Computed values

We ran DD-r2SCAN on the hydrogen-magnesium pair (H_i–Mg_Si) in alpha-quartz SiO2 (net spin moment: 1 μB for charge -2, 0 μB for charge -3) (remark: one charge is never the lowest (negative U); the pair isn't bound at some charges; an unsure charge correction) and found that its configuration-coordinate difference ΔQ between the q = -2 and q = -3 equilibrium geometries is 7.39 amu^½ Å and its largest single-atom relaxation between charge states -2 and -3 is 1.43 Å.
When a silicon divacancy (Va_Si–Va_Si) in zinc-blende Si0.5Ge0.5 (ordered compound, not a random alloy, M_tot(q = +1) = 1 μB, M_tot(q = 0) = 0 μB) is calculated with hybrid DFT (HSE06) (remark: the same atoms are lower as another defect; it has rearranged away from the named sites; the spin is unsure; may be a broken-symmetry spin state), the configuration-coordinate difference ΔQ between the q = +1 and q = 0 equilibrium geometries is 2.63 amu^½ Å and the largest single-atom relaxation between charge states +1 and 0 is 0.25 Å.
We ran HISS on hydrogen at an interstitial site (H_i) in Ge-I (M_tot = 1 μ_B at q = 0, M_tot = 0 μ_B at q = -1, metastable state at q = 0) (remark: one charge is never the lowest (negative U)) and found that its configuration-coordinate difference ΔQ between the q = 0 and q = -1 equilibrium geometries is 2.47 amu^½ Å and its largest single-atom relaxation between charge states 0 and -1 is 0.23 Å.
When substitutional gallium on the aluminum site (Ga_Al) in alpha-Al2O3 (space group R-3c) (net spin moment: 1 μB for charge -1, 0 μB for charge -2) is calculated with DD-r2SCAN (remark: one charge is never the lowest (negative U)), the configuration-coordinate difference ΔQ between the q = -1 and q = -2 equilibrium geometries is 2.77 amu^½ Å and the largest single-atom relaxation between charge states -1 and -2 is 0.26 Å.
When the hydrogen-fluorine pair (H_i–F_O) in monoclinic HfO2 (space group P2_1/c) (4-fold Hf-coordinated O site, mean distance 2.20 Å, total magnetic moment 1 μB for q = -1 and 0 μB for q = -2, metastable configuration for q = -1) is calculated with hybrid DFT (HSE06) (remark: it has rearranged away from the named sites; one charge is never the lowest (negative U)), the configuration-coordinate difference ΔQ between the q = -1 and q = -2 equilibrium geometries is 2.86 amu^½ Å and the largest single-atom relaxation between charge states -1 and -2 is 0.22 Å.
We ran hybrid DFT (HSE06) on the nitrogen self-interstitial (N_i) in beta-Si3N4 (space group P6_3/m) (M_tot = 1 μ_B at q = -2, M_tot = 0 μ_B at q = -3, metastable state at q = -2) (remark: one charge is never the lowest (negative U); an unsure charge correction) and found that its configuration-coordinate difference ΔQ between the q = -2 and q = -3 equilibrium geometries is 1.47 amu^½ Å and its largest single-atom relaxation between charge states -2 and -3 is 0.12 Å.
We ran HISS on a Tc-on-Ga substitution in wurtzite gallium nitride (μ_tot(q = +1) = 1 μB, μ_tot(q = 0) = 0 μB) and found that its configuration-coordinate difference ΔQ between the q = +1 and q = 0 equilibrium geometries is 1.04 amu^½ Å and its largest single-atom relaxation between charge states +1 and 0 is 0.07 Å.
When the vacancy-yttrium pair (Va_Al–Y_Al) in wurtzite AlN (space group P6_3mc) (M_tot = 2 μ_B at q = +1, M_tot = 3 μ_B at q = 0, metastable state at q = 0) is calculated with HISS (remark: the same atoms are lower as another defect), the configuration-coordinate difference ΔQ between the q = +1 and q = 0 equilibrium geometries is 2.13 amu^½ Å and the largest single-atom relaxation between charge states +1 and 0 is 0.23 Å.
We ran hybrid DFT (HSE06) on an O vacancy near the interface of Al2O3 on Al0.25Ga0.75N(0001) (0.8 Å into the amorphous Al2O3 from interface 1, the Ga face, (0001), of Al0.25Ga0.75N against Al2O3, at a site bonded to 2 Al + 1 Ga) (remark: one site in one model; a nearby site is lower; a lower state of another sort isn't counted; a lower structure may be missing; this method missed its lab check; includes rebonding) and found that its configuration-coordinate difference ΔQ between the +2 and 0 charge states is 7.7 amu^½ Å.
When substitutional beryllium on the carbon site (Be_C) in 4H-SiC (k configuration on the C sublattice, M(q = +3) = 1 μ_B, M(q = +2) = 0 μ_B) is calculated with hybrid DFT (HSE06) (remark: it has rearranged away from the named sites), the configuration-coordinate difference ΔQ between the q = +3 and q = +2 equilibrium geometries is 1.91 amu^½ Å and the largest single-atom relaxation between charge states +3 and +2 is 0.23 Å.
When iridium at an interstitial site (Ir_i) in Si-I (net spin moment: 1 μB for charge 0, 0 μB for charge -1) is calculated with DFT (r2SCAN), the configuration-coordinate difference ΔQ between the q = 0 and q = -1 equilibrium geometries is 3.91 amu^½ Å and the largest single-atom relaxation between charge states 0 and -1 is 0.25 Å.
We ran DFT (r2SCAN) on substitutional vanadium on the gallium site in InGaZnO4 (space group P2/m) (ordered cations, spin moment of 1 μB in the +1 charge state and 2 μB in the 0 charge state) (remark: one charge would lose its carrier to a band) and found that its configuration-coordinate difference ΔQ between the q = +1 and q = 0 equilibrium geometries is 3.05 amu^½ Å and its largest single-atom relaxation between charge states +1 and 0 is 0.29 Å.
We ran hybrid DFT (HSE06) on O vacancy near the amorphous Al2O3/amorphous InGaZnO4 interface (5.1 Å from interface 2 in a-Al2O3, coordinated by 3 Al) (remark: one site in one model; one charge is only metastable; includes a wider rearrangement of the stack; not converged with the cell's size; a lower structure may be missing; this method missed its lab check; includes rebonding) and found that its configuration-coordinate difference ΔQ between the +2 and 0 charge states is 18.8 amu^½ Å.
We ran hybrid DFT (HSE06) on an O vacancy near the interface of HfO2/SiO2 on Si(001) (interface 4 (bottom Si(001) face against a-SiO2), d = 1.3 Å into the SiO2, site bonded to 2 Si atoms) (remark: one site in one model; one charge is only metastable; this method missed its lab check; includes rebonding) and found that its configuration-coordinate difference ΔQ between the +1 and 0 charge states is 8.9 amu^½ Å.
When substitutional arsenic on the oxygen site (As_O) in monoclinic Ga2O3 (3-fold Ga-coordinated O site, mean distance 1.91 Å, total magnetic moment 0 μB for q = +1 and 1 μB for q = 0, metastable configuration for q = +1) is calculated with hybrid DFT (HSE06) (remark: one charge is never the lowest (negative U)), the configuration-coordinate difference ΔQ between the q = +1 and q = 0 equilibrium geometries is 4.96 amu^½ Å and the largest single-atom relaxation between charge states +1 and 0 is 0.71 Å.
When an O vacancy near the interface of SiO2 on Si3N4 (0.2 Å into the amorphous SiO2 from interface 2, at a site bonded to 2 Si) is calculated with hybrid DFT (HSE06) (remark: one site in one model; a metastable level; the defect moves or rebonds away from this site; this method missed its lab check; includes rebonding), the configuration-coordinate difference ΔQ between the +2 and +1 charge states is 14.2 amu^½ Å.
When substitutional osmium on the zirconium site (Os_Zr) in monoclinic ZrO2 (M_tot = 1 μ_B at q = -3, M_tot = 0 μ_B at q = -4, metastable state at q = -3) is calculated with HISS (remark: one charge is never the lowest (negative U)), the configuration-coordinate difference ΔQ between the q = -3 and q = -4 equilibrium geometries is 2.10 amu^½ Å and the largest single-atom relaxation between charge states -3 and -4 is 0.14 Å.